Q: What does B2GP-PLYP-D3(BJ)//ωB97X-D3(BJ) give for gaseous POBr3 (name: tribromooxophosphorus) (remark: not checked against measurements)?
A: The vertical ionization energy is 11.27 eV, the adiabatic ionization energy is 10.69 eV, the vertical electron affinity is 0.97 eV, the adiabatic electron affinity is 2.26 eV and the anion vertical detachment energy is 3.33 eV.

Q: What does r²SCAN-D4//ωB97X-D3(BJ) give for gaseous HfCl2(NMe2) (name: dichloro(dimethylamido)hafnium) (remark: not checked against measurements)?
A: The vertical ionization energy is 7.06 eV, the adiabatic ionization energy is 6.83 eV, the vertical electron affinity is 0.60 eV, the adiabatic electron affinity is 0.64 eV and the anion vertical detachment energy is 0.80 eV.

Q: What does r²SCAN-D4//ωB97X-D3(BJ) give for gaseous MoEtCl (name: chloro(ethyl)molybdenum) (remark: not checked against measurements)?
A: The vertical ionization energy is 7.94 eV, the adiabatic ionization energy is 7.61 eV, the vertical electron affinity is 0.44 eV and the adiabatic electron affinity (the anion is rearranged) is 1.01 eV.

Task: estimate the PBE0-D3(BJ)//ωB97X-D3(BJ) result for gaseous TaCl2(NMe2) (name: dichloro(dimethylamido)tantalum) (remark: not checked against measurements; a ground state's spin is unsure).
Answer: vertical ionization energy 6.48 eV, adiabatic ionization energy 6.39 eV, vertical electron affinity 0.44 eV, adiabatic electron affinity 0.81 eV and anion vertical detachment energy 0.92 eV

Task: estimate the B2GP-PLYP-D3(BJ)//ωB97X-D3(BJ) result for gaseous CoClBr2 (name: dibromochlorocobalt) (remark: not checked against measurements).
Answer: vertical ionization energy 10.71 eV, adiabatic ionization energy (the cation is rearranged) 9.83 eV and adiabatic electron affinity 4.48 eV

Task: estimate the ωB97M-V//ωB97X-D3(BJ) result for gaseous Sb(vinyl)2 (name: divinylantimony) (remark: not checked against measurements).
Answer: vertical ionization energy 7.21 eV, adiabatic ionization energy 7.18 eV, vertical electron affinity 1.16 eV, adiabatic electron affinity 1.29 eV and anion vertical detachment energy 1.28 eV

Task: estimate the CCSD(T)//ωB97X-D3(BJ) result for gaseous Mg(OMe)2 (name: dimethoxomagnesium) (remark: not checked against measurements).
Answer: vertical ionization energy 9.78 eV, adiabatic ionization energy 9.37 eV, adiabatic electron affinity 0.32 eV and anion vertical detachment energy 1.19 eV

Q: What does r²SCAN-D4//ωB97X-D3(BJ) give for gaseous Zn(OMe)2 (name: dimethoxozinc) (remark: not checked against measurements)?
A: The vertical ionization energy is 9.06 eV, the adiabatic ionization energy is 8.89 eV, the adiabatic electron affinity is 0.53 eV and the anion vertical detachment energy is 1.76 eV.

Task: estimate the ωB97M-V//ωB97X-D3(BJ) result for gaseous SnCl2Br (name: bromodichlorotin) (remark: not checked against measurements).
Answer: vertical ionization energy 9.45 eV, adiabatic ionization energy 8.52 eV, vertical electron affinity 3.30 eV, adiabatic electron affinity 4.06 eV and anion vertical detachment energy 4.51 eV

Q: What does CCSD(T)//ωB97X-D3(BJ) give for gaseous NiBr(NH2) (name: amidobromonickel) (remark: not checked against measurements; lacks the spin-orbit correction)?
A: The vertical ionization energy is 9.67 eV.

Task: estimate the CCSD(T)//ωB97X-D3(BJ) result for gaseous GaMe3(CO) (name: carbonyltrimethylgallium) (remark: not checked against measurements).
Answer: vertical ionization energy 9.43 eV, adiabatic ionization energy 8.43 eV, adiabatic electron affinity 0.34 eV and anion vertical detachment energy 1.25 eV

Q: What does B2GP-PLYP-D3(BJ)//ωB97X-D3(BJ) give for gaseous GaHBr (name: bromohydridogallium) (remark: not checked against measurements)?
A: The vertical ionization energy is 8.43 eV, the adiabatic ionization energy is 7.35 eV, the vertical electron affinity is 1.43 eV, the adiabatic electron affinity is 1.99 eV and the anion vertical detachment energy is 2.41 eV.

Task: estimate the B2GP-PLYP-D3(BJ)//ωB97X-D3(BJ) result for gaseous IrH(CO)3 (name: tricarbonylhydridoiridium) (remark: not checked against measurements).
Answer: vertical ionization energy 8.84 eV, adiabatic ionization energy 8.76 eV, vertical electron affinity 1.15 eV, adiabatic electron affinity 1.37 eV and anion vertical detachment energy 1.40 eV

Task: estimate the PBE0-D3(BJ)//ωB97X-D3(BJ) result for gaseous Ru(Me-amd)2 (name: bis(N,N'-dimethylacetamidinato)ruthenium) (remark: not checked against measurements).
Answer: vertical ionization energy 6.03 eV

Task: estimate the ωB97M-V//ωB97X-D3(BJ) result for gaseous MoH2F3 (name: trifluorodihydridomolybdenum) (remark: not checked against measurements).
Answer: vertical ionization energy 9.78 eV, adiabatic ionization energy (the cation is rearranged) 8.77 eV, vertical electron affinity 1.05 eV, adiabatic electron affinity 2.22 eV and anion vertical detachment energy 3.52 eV

Q: What does r²SCAN-D4//ωB97X-D3(BJ) give for gaseous SiMeF3 (name: trifluoro(methyl)silane) (remark: not checked against measurements)?
A: The vertical ionization energy is 12.64 eV and the adiabatic ionization energy is 11.42 eV.

Task: estimate the PBE0-D3(BJ)//ωB97X-D3(BJ) result for gaseous Nb(SH)5 (name: pentakis(sulfanyl)niobium) (remark: not checked against measurements).
Answer: vertical ionization energy 8.85 eV, adiabatic ionization energy (the cation is rearranged) 8.21 eV, vertical electron affinity 2.18 eV, adiabatic electron affinity 2.94 eV and anion vertical detachment energy 3.34 eV

Q: What does r²SCAN-D4//ωB97X-D3(BJ) give for gaseous GaH (name: gallium monohydride) (remark: this method's mean absolute error is over its lab check's limit)?
A: The vertical ionization energy is 8.35 eV.

Task: estimate the PBE0-D3(BJ)//ωB97X-D3(BJ) result for gaseous Ta(allyl)Cl4 (name: (allyl)tetrachlorotantalum) (remark: not checked against measurements).
Answer: vertical ionization energy 9.22 eV, adiabatic ionization energy (the cation is rearranged) 8.24 eV, vertical electron affinity 2.03 eV, adiabatic electron affinity 2.44 eV and anion vertical detachment energy 2.79 eV

Task: estimate the PBE0-D3(BJ)//ωB97X-D3(BJ) result for gaseous GaH(NEtMe) (name: (ethylmethylamido)hydridogallium) (remark: not checked against measurements).
Answer: vertical ionization energy 7.56 eV, adiabatic ionization energy 6.29 eV, vertical electron affinity 0.68 eV, adiabatic electron affinity 1.26 eV and anion vertical detachment energy 1.60 eV

Q: What does B2GP-PLYP-D3(BJ)//ωB97X-D3(BJ) give for gaseous InCl2(OH) (name: dichloro(hydroxo)indium) (remark: not checked against measurements)?
A: The vertical ionization energy is 11.82 eV, the adiabatic ionization energy is 10.65 eV, the vertical electron affinity is 0.93 eV, the adiabatic electron affinity is 2.09 eV and the anion vertical detachment energy is 3.19 eV.

Q: What does PBE0-D3(BJ)//ωB97X-D3(BJ) give for gaseous Mo(CO)(PF3) (name: carbonyl(trifluorophosphine)molybdenum) (remark: not checked against measurements; a ground state's spin is unsure)?
A: The vertical ionization energy is 7.58 eV, the adiabatic ionization energy is 6.94 eV, the vertical electron affinity is 1.16 eV and the adiabatic electron affinity is 1.51 eV.

Task: estimate the CCSD(T)//ωB97X-D3(BJ) result for gaseous B(vinyl)Cl2 (name: dichloro(vinyl)borane) (remark: not checked against measurements).
Answer: vertical ionization energy 10.96 eV, adiabatic ionization energy 10.35 eV, vertical electron affinity 0.28 eV, adiabatic electron affinity 0.63 eV and anion vertical detachment energy 0.79 eV

Task: estimate the B2GP-PLYP-D3(BJ)//ωB97X-D3(BJ) result for gaseous MoO2F (name: fluorodioxomolybdenum) (remark: not checked against measurements).
Answer: vertical ionization energy 9.48 eV, adiabatic ionization energy 9.30 eV, vertical electron affinity 1.89 eV, adiabatic electron affinity 2.15 eV and anion vertical detachment energy 2.34 eV

Q: What does PBE0-D3(BJ)//ωB97X-D3(BJ) give for gaseous Fe(CO)3 (name: tricarbonyliron) (remark: not checked against measurements)?
A: The vertical ionization energy is 7.50 eV.

Q: What does r²SCAN-D4//ωB97X-D3(BJ) give for gaseous IrCl3(OH) (name: trichloro(hydroxo)iridium) (remark: not checked against measurements)?
A: The vertical ionization energy is 9.99 eV, the adiabatic ionization energy is 9.35 eV, the vertical electron affinity is 3.63 eV, the adiabatic electron affinity is 3.83 eV and the anion vertical detachment energy is 3.94 eV.

Q: What does ωB97M-V//ωB97X-D3(BJ) give for gaseous Ru(C4H6)(CO)2 (name: (butadiene)dicarbonylruthenium) (remark: not checked against measurements)?
A: The vertical ionization energy is 8.07 eV, the adiabatic ionization energy is 6.99 eV, the vertical electron affinity is 0.89 eV, the adiabatic electron affinity is 1.20 eV and the anion vertical detachment energy is 1.52 eV.

Q: What does r²SCAN-D4//ωB97X-D3(BJ) give for gaseous In(CH2SiMe3)Cl2 (name: dichloro(trimethylsilylmethyl)indium) (remark: not checked against measurements)?
A: The vertical ionization energy is 9.34 eV, the adiabatic ionization energy is 8.86 eV, the vertical electron affinity is 0.33 eV, the adiabatic electron affinity is 1.81 eV and the anion vertical detachment energy is 2.66 eV.

Task: estimate the PBE0-D3(BJ)//ωB97X-D3(BJ) result for gaseous HfCp(OMe) (name: (cyclopentadienyl)(methoxo)hafnium) (remark: not checked against measurements).
Answer: vertical ionization energy 6.18 eV, adiabatic ionization energy 5.78 eV, vertical electron affinity 0.24 eV, adiabatic electron affinity 0.29 eV and anion vertical detachment energy 0.30 eV

Q: What does B2GP-PLYP-D3(BJ)//ωB97X-D3(BJ) give for gaseous Co(EtCp)2 (name: bis(ethylcyclopentadienyl)cobalt) (remark: the double hybrid and the other functionals disagree)?
A: The vertical ionization energy is 4.43 eV.

Task: estimate the B2GP-PLYP-D3(BJ)//ωB97X-D3(BJ) result for gaseous ScH2(NH2) (name: amidodihydridoscandium) (remark: not checked against measurements).
Answer: vertical ionization energy 9.47 eV, adiabatic ionization energy (the cation is rearranged) 6.96 eV, vertical electron affinity 0.21 eV, adiabatic electron affinity 0.48 eV and anion vertical detachment energy 0.64 eV

Q: What does B2GP-PLYP-D3(BJ)//ωB97X-D3(BJ) give for gaseous IrCp(CNMe) (name: (cyclopentadienyl)(methyl isocyanide)iridium) (remark: not checked against measurements; a ground state's spin is unsure)?
A: The vertical ionization energy is 6.15 eV, the adiabatic ionization energy is 5.97 eV, the vertical electron affinity is 0.82 eV and the adiabatic electron affinity is 1.58 eV.